Computed values

According to r2SCAN on HSE06 geometries, Mg on Si's site in β-Si3N4 (P63/m) (charge -1, spin 1/2, about Cs symmetry, nucleus: N with 3 Si at 1.72 to 1.74 Å, 2.76 Å from the atom with the most spin, mean of 2 alike) has a quadrupolar coupling constant CQ for nitrogen-14 of -2.24 MHz and a local spin population from Voronoi analysis of 0.020 electrons.
At the r2SCAN on HSE06 geometries level, the hydrogen-vacancy pair (H_i–Vac_N) in GaN (charge +1, spin 1/2, about Cs symmetry, nucleus: N with 4 Ga at 1.90 to 1.96 Å, 3.89 Å from the atom with the most spin, mean of 2 alike) (remark: this charge is never the stable one) shows a quadrupolar coupling constant CQ for nitrogen-14 of 0.23 MHz and a local spin population from Voronoi analysis of 0.007 electrons.